{"formula": "Ag2Cu3NiIn2", "sg": "R3m", "case": "at 3 GPa", "xc": "r2SCAN meta-GGA", "DOS within ~0.2 eV of EF [states/eV per atom]": 0.315}
{"formula": "löllingite-type RuAs2", "xc": "WC", "electron band mass [m0]": 0.81}
{"formula": "CdZnO2", "sg": "Pmc21", "xc": "DFT (PBE)", "mean atomic volume [Å³ per atom]": 14.4}
{"formula": "MgSb2", "sg": "I4/mmm", "xc": "PET-OMat-S (machine-learned potential)", "remark": "doubtful: it relaxed to a cell whose proportions differ from the given one's by over 8%", "energy difference ΔE with respect to the P21/m phase [meV/atom]": 71.95}
{"formula": "Pb2Pd3As", "sg": "R-3m", "xc": "PET-MAD-S 1.6 (machine-learned potential)", "ΔEf [eV atom⁻¹]": -0.26}
{"formula": "CoMgCr4O8", "sg": "F-43m", "xc": "HSE06 hybrid DFT", "remark": "not the ground state", "net magnetization [μ_B/atom]": 1.07}
{"formula": "cubic perovskite PbSnO3", "case": "started as Pmmm", "xc": "DFT (PBE)", "ΔEf [eV atom⁻¹]": -1.32}
{"formula": "Pd", "sg": "Im-3m", "xc": "DFT (PBE)", "DOS within ~0.2 eV of EF [states/eV per atom]": 1.342, "average vF [10⁵ m/s]": 4.562, "total energy relative to the hexagonal close-packed (A3) phase [meV/atom]": 12.14}
{"formula": "SrCaSn2O6", "sg": "Fm-3m", "case": "at 7.5 GPa", "xc": "DFT (PBEsol)", "electron band mass [m0]": 0.24}
{"formula": "MnZnTe2", "sg": "R-3m", "xc": "r2SCAN meta-GGA", "net magnetization [μ_B/atom]": 1.12}
{"formula": "SnSi5", "sg": "P31m", "xc": "GFN1-xTB (tight binding)", "remark": "without LO-TO splitting", "highest phonon wavenumber at q = 0 (without LO–TO splitting) [1/cm]": 481}
{"formula": "TiSiO4", "sg": "F-43m", "case": "on the lattice of ZrSiO4", "xc": "DFT (PBE)", "bulk modulus K [GPa]": 61}